compound & symmetry & system & method & remark & result \\
\hline
GaAlSb2 & Cm & - & PET-OMat-S (machine-learned potential) & - & bulk modulus 47 GPa \\
WGeSi & I4mm & Al atom occupying a Si lattice site, sublattice concentration 1/9 & PET-OMat-S (machine-learned potential) & - & substitution energy 0.0 eV \\
VNbSe4 & P21/c & - & HSE06 hybrid DFT & - & largest spin moment on one atom 1.815 μB \\
diantimony triselenide & - & Ge atom occupying a Sb lattice site (6-fold site) in a sheet, x_Ge = 6.25% & DFT (PBEsol) & - & net spin moment of the cell 1 μB; largest spin moment on one atom 0.158 μB \\
nickel & - & (110) slab, t ≈ 9 Å, outermost Ni atoms replaced with Co & DFT (PBE) & - & density of states within about 0.2 eV of the Fermi level 1.463 states/eV per atom; spin polarisation near the Fermi level -77.67 %; largest spin moment on one atom 1.914 μB \\
GeSi3 & C2 & neutral antisite Si on the Ge sublattice, 24-site supercell, μ_Si at the Si-rich limit & DFT-LDA & doubtful: it includes the strain energy of another functional's geometry & formation energy 0.5 eV \\
LiCuS2 & Pnnm & (100) facet, d_slab = 8.8 Å & DFT (PBE) & - & ionization potential 5.9 eV \\
vacancy-ordered double perovskite cesium hexabromostannate(IV) & - & (111) facet, d_slab = 12.5 Å & PET-OMat-S (machine-learned potential) & - & surface energy 0.0 J/m2 \\
MgCd & P3m1 & In atom occupying a Cd lattice site (site 2 of 3), biaxial ε∥ = +1.5% on (0001), 16.7% In & DFT (PBE) & - & lattice constant a 3.273 Å; lattice constant c 14.97 Å; mean distance from the doped site to its 12 nearest neighbours 3.257 Å; change in volume per atom 2.619 % \\
Te & - & (0001) film, about 14 Å thick, with Se for the outermost Te & HSEsol & - & calculated band gap 0.0 eV \\
corundum divanadium trioxide & - & - & r2SCAN+D3(BJ)-ATM & doubtful & density of states within about 0.2 eV of the Fermi level 0.595 states/eV per atom \\
NaCl-type tin antimonide & - & (001) facet, d_slab = 15.2 Å & PW91 & doubtful: it includes the strain energy of another functional's geometry & surface energy 0.3 J/m2 \\